Computed values

* monoclinic AlGaGe₂Se₂ [P2/m, no. 10]: r²SCAN+D3(BJ) hole mass (harmonic mean over directions) 0.195 m_e, shear modulus (Hill average) 23.17 GPa, Young's modulus (Hill average) 57.52 GPa, energy of mixing from GaGeSe and AlGeSe in the R-3m structure -3.526 meV/atom, Poisson's ratio (Hill average) 0.241
* orthorhombic Cd₆Se₄TeS [C222, no. 21]: PBEsol (remark: doubtful: it relaxed to a cell whose proportions differ from the given one's by over 8%) hole mass (harmonic mean over directions) 0.165 m_e, shear modulus (Hill average) 15.28 GPa, Young's modulus (Hill average) 41.70 GPa, highest zone-centre vibration of the computed cell 265.1 cm⁻¹, energy of mixing from Cd3Se2Te and Cd3Se2S in the I-4m2 structure 1.679 meV/atom, Poisson's ratio (Hill average) 0.365
* orthorhombic Fr₂Sb₃ [Fmmm, no. 69]: r2SCAN hole mass (harmonic mean over directions) 0.513 m_e
* monoclinic Pt₃SeS₅ [Cm, no. 8], ultrathin sheet, 2L: mTASK (remark: doubtful) hole mass (harmonic mean over directions) 0.792 m_e